First-principles data

* the reactant complex of the gas-phase oxygen transfer Ru(PhEt) + N2O → RuO(PhEt) + N2, triplet; PhEt: ethylbenzene: r2SCAN-D4//ωB97X-D3(BJ) (ωB97X-V for some structures) (remark: not checked against measurements) enthalpy at 298 K relative to the separated reactants -98.2 kJ/mol
* reactant complex of the gas-phase reaction MoO2Br2 + Si(OH)(CH3)(OSiH3)2 → MoO2(OSi(CH3)(OSiH3)2)Br + HBr, singlet; second reactant: a molecular model of a silanol beside a methyl; surface modeled: a low-k organosilicate: PBE0-D3(BJ)//ωB97X-D3(BJ) (remark: not checked against measurements) enthalpy at 298 K relative to the separated reactants -44.9 kJ/mol
* the reactant complex of the gas-phase reaction HF + Si(OCH3)(OSiH3)3 → CH3OH + SiF(OSiH3)3, singlet; second reactant: a molecular model of a methoxy group; surface modeled: silica: ωB97M-V//ωB97X-D3(BJ) (remark: not checked against measurements) enthalpy at 298 K relative to the separated reactants -34.1 kJ/mol
* reactant complex of the gas-phase ligand exchange MoO2Cl2 + Al(N(CH3)2)3 → MoO2(N(CH3)2)Cl + Al(N(CH3)2)2Cl, singlet state: PBE0-D3(BJ)//ωB97X-D3(BJ) (remark: not checked against measurements) enthalpy at 298 K relative to the separated reactants -134.5 kJ/mol
* entrance-channel complex of the gas-phase TiBr₄ + H₂O₂ → Ti(OOH)Br₃ + HBr protolysis, singlet state: ωB97M-V//ωB97X-D3(BJ) (remark: not checked against measurements) enthalpy at 298 K relative to the separated reactants -32.5 kJ/mol
* the reactant complex of the gas-phase reaction Hf(CH3)2Cp2 + Si(OH)(OSiH3)3 → Hf(OSi(OSiH3)3)(CH3)Cp2 + CH4, singlet; second reactant: a molecular model of a lone silanol; surface modeled: silica: r2SCAN-D4//ωB97X-D3(BJ) (remark: not checked against measurements) enthalpy at 298 K relative to the separated reactants -28.1 kJ/mol
* product complex of the gas-phase ligand exchange Cu(Me-amd) + SiH2Cl2 → CuCl + SiH2ClN(C(CH3)(NCH3))(CH3), singlet; Me-amd: N,N'-dimethylacetamidinate: r2SCAN-D4//ωB97X-D3(BJ) (remark: not checked against measurements) enthalpy at 298 K relative to the separated reactants -240.1 kJ/mol
* product complex of the gas-phase abstraction Ni(tmeda)Cl2 + OH → Ni(CH3N(CH3)CH2CHN(CH3)CH3)Cl2 + H2O, doublet; tmeda: tetramethylethylenediamine: r2SCAN-D4//ωB97X-D3(BJ) (ωB97X-V for some structures) (remark: not checked against measurements; spin-contaminated) enthalpy at 298 K relative to the separated reactants -198.7 kJ/mol
* prereaction complex for gas-phase formation of RuH(CH₂CHCH₂)₂(SiHCl₂) from Ru(CH₂CHCH₂)₂ and SiH₂Cl₂ by oxidative addition (OA), singlet state: PBE0-D3(BJ)//ωB97X-D3(BJ) (remark: not checked against measurements) enthalpy at 298 K relative to the separated reactants -106.7 kJ/mol
* intermediate in the insertion reaction MoO₂I₂ + SiCl₂ → MoO₂(SiCl₂I)I in the gas phase, singlet, with both the reactant and the product bonds: ωB97M-V//ωB97X-D3(BJ) (remark: not checked against measurements) enthalpy at 298 K relative to the separated reactants -87.7 kJ/mol
* the reactant complex of the gas-phase protolysis AlF3 + HCl → AlClF2 + HF, singlet: PW6B95-D3(BJ)//ωB97X-D3(BJ) (remark: not checked against measurements) enthalpy at 298 K relative to the separated reactants -48.6 kJ/mol
* pre-reaction complex for the gas-phase abstraction reaction TaF₅ + SiCl₃ → TaF₄ + SiCl₃F, spin-1/2 state: PBE0-D3(BJ)//ωB97X-D3(BJ) (remark: not checked against measurements; strong spin-orbit coupling is left out) enthalpy at 298 K relative to the separated reactants -19.3 kJ/mol
* entrance-channel complex of the gas-phase MoO₂Br₂ + Zn(C₂H₅)₂ → MoO₂(C₂H₅)Br + Zn(C₂H₅)Br exchange reaction, singlet state: PW6B95-D3(BJ)//ωB97X-D3(BJ) (remark: not checked against measurements) enthalpy at 298 K relative to the separated reactants -27.1 kJ/mol
* entrance-channel complex of the gas-phase CoCl₂ + HI → CoClI + HCl protolysis, quartet state: ωB97M-V//ωB97X-D3(BJ) (remark: not checked against measurements) enthalpy at 298 K relative to the separated reactants -35.9 kJ/mol
* reactant complex of the gas-phase reaction Hf(CH3O)3Cp + B(OH)(OSiH3)2 → Hf(OB(OSiH3)2)(CH3O)2Cp + CH3OH, singlet; second reactant: a molecular model of boron's hydroxyl; surface modeled: silica: PW6B95-D3(BJ)//ωB97X-D3(BJ) (remark: not checked against measurements) enthalpy at 298 K relative to the separated reactants -74.9 kJ/mol
* the reactant complex of the gas-phase protolysis Al(CH3)2Cl + CH3OH → Al(CH3O)(CH3)Cl + CH4, singlet: PBE0-D3(BJ)//ωB97X-D3(BJ) (remark: not checked against measurements) enthalpy at 298 K relative to the separated reactants -92.3 kJ/mol
* the reactant complex of the gas-phase insertion Al(CH3)2Cl + SiF2 → Al(SiClF2)(CH3)2, singlet: ωB97M-V//ωB97X-D3(BJ) (remark: not checked against measurements) enthalpy at 298 K relative to the separated reactants -78.3 kJ/mol
* the reactant complex of the gas-phase oxidative addition IrCl3 + HCl → IrHCl4, triplet: ωB97M-V//ωB97X-D3(BJ) (remark: not checked against measurements; strong spin-orbit coupling is left out) enthalpy at 298 K relative to the separated reactants -64.6 kJ/mol
* post-reaction complex of the ligand exchange TaCl₅ + Zn(C₂H₅)₂ → Ta(C₂H₅)Cl₄ + Zn(C₂H₅)Cl in the gas phase, singlet state: PBE0-D3(BJ)//ωB97X-D3(BJ) (remark: not checked against measurements) enthalpy at 298 K relative to the separated reactants -101.0 kJ/mol
* entrance-channel complex of the gas-phase HfCl₄ + C₆H₅OH → Hf(OC₆H₅)Cl₃ + HCl reaction, singlet; second reactant: a molecular model of a phenolic hydroxyl; surface modeled: an oxidised carbon mask, or a resist: PBE0-D3(BJ)//ωB97X-D3(BJ) (remark: not checked against measurements) enthalpy at 298 K relative to the separated reactants -56.6 kJ/mol
* entrance-channel complex of the gas-phase AlCl₃ + SiH₂I₂ → AlCl₂I + SiH₂ClI exchange reaction, singlet state: r2SCAN-D4//ωB97X-D3(BJ) (remark: not checked against measurements) enthalpy at 298 K relative to the separated reactants -42.3 kJ/mol
* product complex of the gas-phase protolysis Rh(acac)(cod) + HI → Rh(cod)I + Hacac, singlet; Hacac: acetylacetone (enol), acac: acetylacetonate, cod: 1,5-cyclooctadiene: PBE0-D3(BJ)//ωB97X-D3(BJ) (remark: not checked against measurements) enthalpy at 298 K relative to the separated reactants -79.2 kJ/mol
* entrance-channel complex of the gas-phase CrO₂Cl₂ + AlH₃ → CrH(O)₂Cl + AlH₂Cl exchange reaction, singlet state: PBE0-D3(BJ)//ωB97X-D3(BJ) (remark: not checked against measurements) enthalpy at 298 K relative to the separated reactants -47.1 kJ/mol
* RuCl₃···HCl complex in the exit channel of the gas-phase abstraction reaction between RuCl₄ and atomic hydrogen, spin-1/2 state: ωB97M-V//ωB97X-D3(BJ) (remark: not checked against measurements; a ground state's spin is unsure; spin-contaminated) enthalpy at 298 K relative to the separated reactants -207.5 kJ/mol